HSE predicts that an N atom (bonded to 2 Al at 1.84 to 1.90 Å and 2 Ga at 1.95 to 2.00 Å; 1.8 Å from the defect's centre; 1.3 Å into the Al0.25Ga0.75N from the interface at the metal face (0001) of Al0.25Ga0.75N) at an Al dangling bond (backed by three N) (charge +1; 1.2 Å into the Al0.25Ga0.75N from the interface at the metal face (0001) of Al0.25Ga0.75N) in a stack of Al0.25Ga0.75N with Si3N4 films on its polar faces (remark: one small model of the interface) has a nitrogen partial atomic charge (IAO scheme, ground state) of -0.98 e.

HSE predicts that an N atom (bonded to 3 Si at 1.71 to 1.75 Å; 2.2 Å from the defect's centre; 0.3 Å into the amorphous Si4O5N2 from the interface) at interstitial H (charge -1; 1.9 Å into the Si from the interface) in a stack of Si4O5N2/Si(001) interface (remark: one small model of the interface) has a nitrogen partial atomic charge (IAO scheme, ground state) of -1.10 e.

HSE gives an N atom (bonded to 4 Ga at 1.94 to 1.96 Å; 5.0 Å from the defect's centre; 1.0 Å into the GaN from the interface at the N face (000-1) of GaN) at interstitial H (charge -1; 0.3 Å into the Al0.25Ga0.75N from the interface at the N face (000-1) of GaN) in a stack of coherently strained Al0.25Ga0.75N on GaN(0001) (remark: one small model of the interface; the alloy is an ordered stand-in) a nitrogen partial atomic charge (IAO scheme, ground state) of -0.86 e.

HSE gives an N atom (bonded to 3 Si at 1.75 to 1.79 Å; 2.9 Å from the defect's centre; 2.9 Å into the amorphous Si3N4 from the interface) at interstitial H (charge +1; 1.5 Å into the amorphous Si3N4 from the interface) in a stack of Si3N4/Si(001) interface (remark: one small model of the interface) a nitrogen partial atomic charge (IAO scheme, ground state) of -1.09 e.